Calculations on a (010)-oriented orthorhombic AgYSi surface [Pnma] (8.3 Å thick) with PBEsol yield an electronic density of states near the Fermi level (within about 0.2 eV) of 0.433 states/eV per atom.

Calculations on tetragonal SnZnPdIr [I-4m2] with r2SCAN+SOC yield an electronic density of states near the Fermi level (within about 0.2 eV) of 0.316 states/eV per atom and an average v_F of 7.482 10⁵ m/s.

With PBEsol, we obtain for substitutional cadmium on the aluminum site (Cd_Al) in trigonal Al3CuY3Si2 [P31m] (1 out of 9) a substitution energy E_sub of 0.42 eV.

Calculations on the (110) surface of Ti2WRu [P4/mmm] (8.7 Å film) with optB88-vdW (remark: doubtful: it includes the strain energy of another functional's geometry) yield a surface formation energy of 2.76 J/m2.

With rev-vdW-DF2, we obtain for monoclinic PbGeSe3 [P2/m] (remark: doubtful: the cell and its end members may not have kept one structure) a mixing energy relative to Ge2Se3 and Pb2Se3 in the R-3m structure of 57.55 meV per atom.

With PET-MAD-S 1.6 (machine-learned potential), we obtain for substitutional niobium on the hafnium site (Nb_Hf) (site 1 of 3) in tetragonal ZnRh4Hf5 [P4/mmm] (1 out of 20) a substitution energy E_sub of 1.19 eV.

With PET-OMat-S (machine-learned potential), we obtain for Au9Cu2Ag [Cmmm] a heat of formation of -0.02 eV per atom.

With r2SCAN, we obtain for the (100) surface of WPd3 [I4/mmm] (7.7 Å film) a mean distance to the closest neighbouring atom of 2.607 Å, a slab thickness between the outermost nuclei of 5.863 Å and a shortest interatomic contact of 2.570 Å.

With LDA, we obtain for orthorhombic ordered MoS0.5Se1.5 [Pmn21] a calculated VBM–CBM gap of 0.82 eV.

Calculations on a (010)-oriented monoclinic AlBi2ScO6 surface [P21/c] (8.4 Å thick) with r2SCAN yield an ionisation energy of 5.60 eV.

Calculations on a (11-20)-oriented rhombohedral Ag2LaCa2Ge2 surface [R-3m] (4.6 Å thick) with r2SCAN yield a surface formation energy of 0.74 J/m2.

With MACE-MPA-0 (machine-learned potential), we obtain for monoclinic ordered Ta0.75Nb0.25CrB2 [Cm] a v_t (polycrystal) of 4.255 km s⁻¹ and an elastic-constant Debye temperature T_D of 653.1 K.